Simulation summary

Task: estimate the r2SCAN meta-GGA result for SbP3O9 (space group #9).
Answer: me* 1.40 mₑ